## face-centered cubic Ta
EAM (force field) results
ΔE (vs. P42/mnm phase): 96.49 meV atom⁻¹

## ZnO [P63/mmc]
SevenNet-l3i5+D3(BJ) (machine-learned potential) results
ΔE (vs. P42/mnm phase): 234.7 meV atom⁻¹

## zinc-blende BeO
DFT (PBEsol) results
remark: doubtful: it includes the strain energy of another functional's geometry
ΔE (vs. P42/mnm phase): -12.00 meV atom⁻¹